Calculated properties

* OH-terminated amorphous Al2O3 (7.2 OH nm⁻²), reaction ZnEt2 → ZnEt* + Et* (ZnEt2 = diethylzinc), surface cell area 1.11 nm²: r2SCAN+rVV10 (remark: one patch of a glass that a learned potential made; other bonds change too; the slab has a lower form) d_TS(Zn–O) of the bond formed in the reaction 2.15 angstrom, d_TS(C–Al) of the bond formed in the reaction 2.08 angstrom, d_TS(Zn–C) of the bond cleaved in the reaction 2.56 angstrom, lower bound on the magnitude of the imaginary vibrational frequency at the transition state 40 1/cm